r²SCAN gives Sr2Cu4As3P [P-4m2] a copper 3d occupation number per atom of 9.7, a normalized first moment of the occupied Cu 3d projected density of states about EF of -3.18 eV, an arsenic 4s occupation number per atom of 1.7, a normalized first moment of the occupied As 4s projected density of states about EF of -11.20 eV, an arsenic 4p occupation number per atom of 4.3 and a normalized first moment of the occupied As 4p projected density of states about EF of -3.31 eV.
r2SCAN+rVV10 predicts that K4ZnAs2 [R-3m] has a potassium 3p occupation number per atom of 6.0, a barycentre of the filled part of the K 3p band referenced to the valence band edge Ev of -14.39 eV, a zinc 3d occupation number per atom of 10, a barycentre of the filled part of the Zn 3d band referenced to the valence band edge Ev of -6.66 eV, an arsenic 4s occupation number per atom of 1.8 and a barycentre of the filled part of the As 4s band referenced to the valence band edge Ev of -9.31 eV.
r2SCAN+rVV10 predicts that K3CdBr5 [I4/mcm] has a potassium 3p occupation number per atom of 6.0, a barycentre of the filled part of the K 3p band referenced to the valence band edge Ev of -12.57 eV, a cadmium 4d occupation number per atom of 10, a barycentre of the filled part of the Cd 4d band referenced to the valence band edge Ev of -7.75 eV, a bromine 4p occupation number per atom of 5.7 and a barycentre of the filled part of the Br 4p band referenced to the valence band edge Ev of -1.60 eV.
r²SCAN predicts that CdVO3Cl [Pnma] has a chlorine 3p occupation number per atom of 5.7 and a barycentre of the filled part of the Cl 3p band referenced to the valence band edge Ev of -1.23 eV.
r²SCAN predicts that Zr23S32 [P1] has a zirconium 4d occupation number per atom of 3.0, a sulfur 3p occupation number per atom of 4.6 and a normalized first moment of the occupied S 3p projected density of states about EF of -4.72 eV.
r²SCAN predicts that LaMg3Zn [P21/m] has a lanthanum 5d occupation number per atom of 3.0, a normalized first moment of the occupied La 5d projected density of states about EF of -1.55 eV, a lanthanum 4f occupation number per atom of 0.1, a normalized first moment of the occupied La 4f projected density of states about EF of -0.97 eV, a zinc 3d occupation number per atom of 10 and a normalized first moment of the occupied Zn 3d projected density of states about EF of -7.44 eV.
r2SCAN+rVV10 predicts that C17H11NO [P-1] has a nitrogen 2p occupation number per atom of 3.5 and a barycentre of the filled part of the N 2p band referenced to the valence band edge Ev of -3.96 eV.
r2SCAN+rVV10 gives CaAuScTe3 [P2_1/m] a gold 5d occupation number per atom of 9.8, a barycentre of the filled part of the Au 5d band referenced to the valence band edge Ev of -4.67 eV, a scandium 3d occupation number per atom of 1.7, a barycentre of the filled part of the Sc 3d band referenced to the valence band edge Ev of -2.73 eV, a tellurium 5s occupation number per atom of 1.8 and a barycentre of the filled part of the Te 5s band referenced to the valence band edge Ev of -11.51 eV.
r²SCAN predicts that ordered BaIn1.5Ga0.5 [Cm] has a gallium 4s occupation number per atom of 1.3, a normalized first moment of the occupied Ga 4s projected density of states about EF of -6.22 eV, a gallium 4p occupation number per atom of 2.5 and a normalized first moment of the occupied Ga 4p projected density of states about EF of -2.35 eV.
r²SCAN gives KScS4 [P4/nbm] a potassium 3p occupation number per atom of 6.0, a barycentre of the filled part of the K 3p band referenced to the valence band edge Ev of -14.42 eV, a scandium 3d occupation number per atom of 1.6, a barycentre of the filled part of the Sc 3d band referenced to the valence band edge Ev of -3.53 eV, a sulfur 3p occupation number per atom of 4.5 and a barycentre of the filled part of the S 3p band referenced to the valence band edge Ev of -3.89 eV.
r²SCAN predicts that Y2Au4Zn [C2/m] has an yttrium 4d occupation number per atom of 2.3, a normalized first moment of the occupied Y 4d projected density of states about EF of -2.81 eV, a gold 5d occupation number per atom of 9.6, a normalized first moment of the occupied Au 5d projected density of states about EF of -4.89 eV, a zinc 3d occupation number per atom of 10 and a normalized first moment of the occupied Zn 3d projected density of states about EF of -7.58 eV.
r²SCAN gives Nb3MnGa2C2 [P3m1] a niobium 4d occupation number per atom of 4.1, a normalized first moment of the occupied Nb 4d projected density of states about EF of -3.34 eV, a manganese 3d occupation number per atom of 5.6, a normalized first moment of the occupied Mn 3d projected density of states about EF of -3.14 eV, a gallium 4s occupation number per atom of 1.2 and a normalized first moment of the occupied Ga 4s projected density of states about EF of -6.56 eV.
r²SCAN gives Cu6GeTaS8 [P6_3mc] a copper 3d occupation number per atom of 9.7, a normalized first moment of the occupied Cu 3d projected density of states about EF of -2.12 eV, a germanium 4s occupation number per atom of 1.3, a normalized first moment of the occupied Ge 4s projected density of states about EF of -10.34 eV, a germanium 4p occupation number per atom of 2.1 and a tantalum 5d occupation number per atom of 4.0.
r²SCAN gives Ba2In6Sn [P-3m1] a tin 5s occupation number per atom of 1.4, a normalized first moment of the occupied Sn 5s projected density of states about EF of -7.38 eV, a tin 5p occupation number per atom of 2.8 and a normalized first moment of the occupied Sn 5p projected density of states about EF of -2.88 eV.
r²SCAN gives Ni2VGa [I4/mmm] a nickel 3d occupation number per atom of 8.9, a normalized first moment of the occupied Ni 3d projected density of states about EF of -2.30 eV, a vanadium 3d occupation number per atom of 3.9, a normalized first moment of the occupied V 3d projected density of states about EF of -2.31 eV, a gallium 4s occupation number per atom of 1.2 and a normalized first moment of the occupied Ga 4s projected density of states about EF of -7.92 eV.
r²SCAN predicts that ScRhAs [P-62m] has a scandium 3d occupation number per atom of 1.9, a normalized first moment of the occupied Sc 3d projected density of states about EF of -2.70 eV, a rhodium 4d occupation number per atom of 8.3, a normalized first moment of the occupied Rh 4d projected density of states about EF of -2.95 eV, an arsenic 4s occupation number per atom of 1.5 and a normalized first moment of the occupied As 4s projected density of states about EF of -12.36 eV.
r²SCAN gives Ti6Ga3Al [P21/m] a titanium 3d occupation number per atom of 2.9, a normalized first moment of the occupied Ti 3d projected density of states about EF of -1.43 eV, a gallium 4s occupation number per atom of 1.2, a normalized first moment of the occupied Ga 4s projected density of states about EF of -6.92 eV, a gallium 4p occupation number per atom of 2.5 and a normalized first moment of the occupied Ga 4p projected density of states about EF of -2.79 eV.
r²SCAN gives K3Mo2O6F3 [P6_3/mmc] a potassium 3p occupation number per atom of 6.0, a barycentre of the filled part of the K 3p band referenced to the valence band edge Ev of -10.83 eV, a molybdenum 4d occupation number per atom of 3.4, a barycentre of the filled part of the Mo 4d band referenced to the valence band edge Ev of -3.44 eV, an oxygen 2p occupation number per atom of 4.7 and a barycentre of the filled part of the O 2p band referenced to the valence band edge Ev of -1.51 eV.
r²SCAN predicts that Cu2InGe [P2_1/m] has a germanium 4s occupation number per atom of 1.6, a normalized first moment of the occupied Ge 4s projected density of states about EF of -8.47 eV, a germanium 4p occupation number per atom of 3.0 and a normalized first moment of the occupied Ge 4p projected density of states about EF of -3.44 eV.
r²SCAN predicts that Tutton salt Rb2Zn(SeO4)2·6H2O has a selenium 4p occupation number per atom of 1.4, a barycentre of the filled part of the Se 4p band referenced to the valence band edge Ev of -4.87 eV, an oxygen 2p occupation number per atom of 5.0 and a barycentre of the filled part of the O 2p band referenced to the valence band edge Ev of -2.59 eV.
r²SCAN predicts that Sc4PbC2S [P-6m2] has a carbon 2p occupation number per atom of 3.5, a normalized first moment of the occupied C 2p projected density of states about EF of -2.15 eV, a sulfur 3p occupation number per atom of 4.8 and a normalized first moment of the occupied S 3p projected density of states about EF of -4.25 eV.
r²SCAN gives YIrAs [I4_1md] an yttrium 4d occupation number per atom of 2.0, a normalized first moment of the occupied Y 4d projected density of states about EF of -2.88 eV, an iridium 5d occupation number per atom of 8.1, a normalized first moment of the occupied Ir 5d projected density of states about EF of -2.72 eV, an arsenic 4s occupation number per atom of 1.5 and a normalized first moment of the occupied As 4s projected density of states about EF of -12.10 eV.
r²SCAN gives ordered Zr0.125Ti0.875N [Fm-3m] a zirconium 4d occupation number per atom of 2.4, a normalized first moment of the occupied Zr 4d projected density of states about EF of -4.91 eV, a titanium 3d occupation number per atom of 2.5, a normalized first moment of the occupied Ti 3d projected density of states about EF of -3.96 eV, a nitrogen 2p occupation number per atom of 4.2 and a normalized first moment of the occupied N 2p projected density of states about EF of -5.48 eV.
r²SCAN predicts that La2AgSn2 [P4/mbm] has a lanthanum 5d occupation number per atom of 2.2, a normalized first moment of the occupied La 5d projected density of states about EF of -1.77 eV, a lanthanum 4f occupation number per atom of 0.1, a normalized first moment of the occupied La 4f projected density of states about EF of -1.32 eV, a silver 4d occupation number per atom of 9.8 and a normalized first moment of the occupied Ag 4d projected density of states about EF of -4.56 eV.
r2SCAN+rVV10 predicts that C8H18N8O4S2 [P2_1/c] has a nitrogen 2p occupation number per atom of 3.8, a barycentre of the filled part of the N 2p band referenced to the valence band edge Ev of -5.57 eV, a sulfur 3p occupation number per atom of 4.4 and a barycentre of the filled part of the S 3p band referenced to the valence band edge Ev of -1.20 eV.
r²SCAN gives BaPt4Ga4 [P4_2/nmc] a gallium 4p occupation number per atom of 2.1 and a normalized first moment of the occupied Ga 4p projected density of states about EF of -3.80 eV.
r²SCAN gives Rh5SnAs [P4/mmm] a rhodium 4d occupation number per atom of 8.3, a normalized first moment of the occupied Rh 4d projected density of states about EF of -2.52 eV, a tin 5s occupation number per atom of 1.3, a normalized first moment of the occupied Sn 5s projected density of states about EF of -8.55 eV, a tin 5p occupation number per atom of 2.5 and a normalized first moment of the occupied Sn 5p projected density of states about EF of -4.27 eV.
r²SCAN gives Dy2MoO6 [C2/c] a dysprosium 5d occupation number per atom of 1.2, a barycentre of the filled part of the Dy 5d band referenced to the valence band edge Ev of -2.98 eV, a molybdenum 4d occupation number per atom of 3.3, a barycentre of the filled part of the Mo 4d band referenced to the valence band edge Ev of -5.10 eV, an oxygen 2p occupation number per atom of 4.8 and a barycentre of the filled part of the O 2p band referenced to the valence band edge Ev of -2.76 eV.
r²SCAN predicts that Ca4CdO5 [C2/m] has a cadmium 4d occupation number per atom of 10, a barycentre of the filled part of the Cd 4d band referenced to the valence band edge Ev of -6.38 eV, an oxygen 2p occupation number per atom of 5.4 and a barycentre of the filled part of the O 2p band referenced to the valence band edge Ev of -1.16 eV.
r²SCAN gives SrZn2Al [Pnma] a zinc 3d occupation number per atom of 10, a normalized first moment of the occupied Zn 3d projected density of states about EF of -7.55 eV, an aluminum 3p occupation number per atom of 3.1 and a normalized first moment of the occupied Al 3p projected density of states about EF of -2.48 eV.
r2SCAN+U gives Ca3GdTi4O12 [Pm] a gadolinium 5d occupation number per atom of 1.2, a normalized first moment of the occupied Gd 5d projected density of states about EF of -6.00 eV, a gadolinium 4f occupation number per atom of 7.1, a normalized first moment of the occupied Gd 4f projected density of states about EF of -5.64 eV, a titanium 3d occupation number per atom of 2.0 and a normalized first moment of the occupied Ti 3d projected density of states about EF of -5.97 eV.
r2SCAN+U gives TlWF6 [P-1] a fluorine 2p occupation number per atom of 5.5 and a barycentre of the filled part of the F 2p band referenced to the valence band edge Ev of -5.11 eV.